Calculated properties

transition-state theory on RPBE//r2SCAN+rVV10 predicts that the reaction O-H* + SnI4 → O-SnI3* + HI (first ligand exchange) on hydroxylated wz-ZnO(0001) with 5.6 bridging OH per nm² (periodic surface cell, 1.08 nm²) (remark: r2SCAN+rVV10 missed its lab check on barriers; the polar slab has an unscreened field) has a log k (base 10, s⁻¹) relative to an intermediate as the starting state, T = 100 °C of -10.0, a log k (base 10, s⁻¹) relative to an intermediate as the starting state, T = 200 °C of -5.3, a log k (base 10, s⁻¹) relative to an intermediate as the starting state, T = 300 °C of -2.2 and a log k (base 10, s⁻¹) relative to an intermediate as the starting state, T = 400 °C of 0.0. LAK on r2SCAN geometries gives a Zn atom (bonded to 4 O at 1.88 to 2.06 Å) in amorphous In-Ga-Zn oxide (In:Ga:Zn = 1:3:2) (defect-free, quenched sample 2) (remark: such values missed their lab check; a learned potential made the glass) a C_Q(⁶⁷Zn) of -28.0 MHz. r2SCAN+rVV10 predicts that one Mn atom on free-standing monolayer 1H-WS2 with O in place of one S of the upper face (where it lands from above) has an atoms-in-molecules (AIM) charge on Mn of 0.78 e, a Hirshfeld-partitioned spin magnetization on Mn of 5.24 Bohr magnetons, a total magnetic moment of 5 Bohr magnetons, a minimum Mn–O distance of 2.09 angstrom, a minimum Mn–S distance of 2.64 angstrom and a minimum Mn–W distance of 3.08 angstrom. RPBE//rev-vdW-DF2 predicts that the reaction Mo(Cp)* → Mo* + (Cp)* on Mo(111) (remark: DFT didn't follow the whole path) has a transition-state energy relative to the adsorbed reactant of 1.56 eV.